fcc Rh(111) with a single N adatom per supercell, 100 Å² surface supercell
functional: r²SCAN
mean Rh-N bond length between added atoms and the substrate: 1.88 Å